First-principles data

HSE06 on r2SCAN+rVV10 geometries predicts that a T-phase (P42/nmc) ZrO2 (110) film with 6 layers of metal ions and vacuum on both sides (indices based on a 3.6 × 3.6 × 5.2 Å unit cell, F substituted for 2 O per 26 Å² on each face, 2 F per O removed) (remark: not checked against measurements; it may have no barrier to the lower form; only metastable) has an E_surf (mean of both faces, relative to the crystal and free HF and H2O at 0 K) of -1.36 J/m², an energy above the monoclinic bulk (space group P21/c), with HF and H2O referenced to the free molecules at 0 K of -278.2 meV per cation, a reaction energy relative to the bare film per O replaced by 2 F, consuming HF and releasing H2O (negative if favorable) of -2.594 eV, a vacuum-level difference ΔE_vac between the two sides (absolute value) of 0.12 eV and a shift in bulk-based ionization potential from the bare-slab value (averaged over both surfaces) of 0.17 eV.